First-principles data

Ru$_{3}$Ir$_{2}$Ni$_{2}$ (R$\bar{3}$m, #166), ε$_{biax}$ = -1% in the (10$\bar{1}$0) plane by DFT (r2SCAN) => density of states within about 0.2 eV of the Fermi level 1.186 states/eV per atom, energy relative to the unstrained cell 5.121 meV/atom, mean in-plane stress, positive in tension -6.403 GPa